Computed values

Sc3RhGa2 (P4/mmm), neutral Sc_Ga defect, 24-atom supercell, elemental reference states; SOGGA (remark: doubtful: it includes the strain energy of another functional's geometry); defect formation energy: 1.79 eV
Mg6AuZn(100) (I4/mmm), 9.1 Å slab; DFT-HSE06; density of states N(E) averaged over approximately EF ± 0.2 eV: 0.260 states/eV per atom
Zr8Ni3Au (C222), Pt substituting for Ni (site 1 of 3), 1 in 9; DFT-PBEsol; density of states N(E) averaged over approximately EF ± 0.4 eV: 1.160 states/eV per atom
MgLa3Al2(110) (P4/mmm), 5.3 Å slab; DFT-r2SCAN; density of states N(E) averaged over approximately EF ± 0.2 eV: 1.007 states/eV per atom
Au2Cu3(0001) (R-3m), 10.7 Å slab; DFT-r2SCAN (remark: doubtful); electron work function: 4.68 eV
AlB2 (P6/mmm), (10-11) surface, 10.2 Å film; HISS (remark: doubtful: it includes the strain energy of another functional's geometry); surface energy γ: 1.69 J/m^2
Cs2K3CuBi2 (R3m); BEEF-vdW; mixing enthalpy with respect to R-3m Cs5CuBi2 and R-3m K5CuBi2: -7.724 meV atom⁻¹
ordered Cd0.25Hg0.75Se0.25Te0.75 (R3m), As_Se defect, on 1 of 4 sublattice sites; BEEF-vdW (remark: doubtful: it includes the strain energy of another functional's geometry); substitutional energy: 1.15 eV